Computed values

AlTa2(001) slab [I41/amd], 19.4 Å film
functional: r²SCAN+SOC
E_surf: 2.3 J/m²

NiY2Ge3 [P6/mmm]
functional: BEEF-vdW
mean density of states in a window of roughly ±0.4 eV centred on EF: 0.392 states/eV per atom

NiCoTi2Ge2 [Pmc21]
functional: HISS
calculated band gap Eg: 0.0 eV

SrAs [Immm], (100) surface, 13.7 Å film
functional: HSE06
calculated band gap Eg: 0.5 eV

SC16 gallium arsenide [Pa-3], Ge substituting for As (GeAs), 1 in 16
functional: r2SCAN
energy of substitution: 1.1 eV

ordered Ta0.5Nb0.5WCo6 [P3m1], neutral missing W atom (VW) (site 2 of 2), 48-atom cell, from the pure elements
functional: BEEF-vdW
remark: doubtful: it includes the strain energy of another functional's geometry
formation energy E_f: 3.2 eV

zinc-blende mercury telluride, Sb substituting for Hg (SbHg), 25% Sb
functional: PBEsol
remark: doubtful
real refractive index (193 nm): 1.187

HfTiCrN3 [P3m1], neutral missing Hf atom (VHf), 24-atom cell
functional: r2SCAN
remark: not the ground state
mean density of states in a window of roughly ±0.4 eV centred on EF: 0.252 states/eV per atom
near-EF spin polarization: -11.66 %
highest spin moment of any atom: 2.489 Bohr magnetons